Calculated properties

CCSD(T)//ωB97X-D3(BJ) run on the gas-phase dissociative electron attachment e⁻ + TeMeCl → TeMe⁻ + Cl (remark: not checked against measurements) finished: reaction threshold energy from thermochemistry at 0 K = 0.92 eV
HSE06 run on interstitial H near the interface of Al2O3 on Al0.25Ga0.75N(0001), 1.4 Å into the amorphous Al2O3 from interface 1, the Ga face, (0001), of Al0.25Ga0.75N against Al2O3, bonded to 1 H at charge +1, bonded to 1 Al + 1 Ga at charge -1 (remark: one site in one model; a metastable level; the defect moves or rebonds away from this site; this method missed its lab check) finished: E_T,vert(0→+1) − E_V(Al₀.₂₅Ga₀.₇₅N) = 1.84 eV, relaxation energy after the vertical transition from charge 0 to +1 = 1.38 eV, ΔQ between the relaxed geometries of charge states +1 and 0 = 4.1 amu^½ Å
DD-PBE0 on HSE06 geometries run on monoclinic zirconia [No. 14], titanium at the zirconium position (Ti_Zr), charge +1, spin 1/2, about C1 symmetry, nucleus: Zr with 7 O at 2.04 to 2.26 Å, 2.26 Å from the atom with the most spin (remark: a lower, rearranged state exists) finished: net unpaired spin inside the atomic Voronoi polyhedron = -0.011 electrons
detailed balance with unit sticking on rev-vdW-DF2 run on HF(ads) on Si-terminated MoSi₂(112), tetragonal phase (remark: this method missed its lab check on binding energies) finished: base-10 logarithm of the desorption rate constant in s⁻¹ at 200 °C = 11.4, base-10 logarithm of the desorption rate constant in s⁻¹ at 300 °C = 11.7, base-10 logarithm of the desorption rate constant in s⁻¹ at 400 °C = 11.9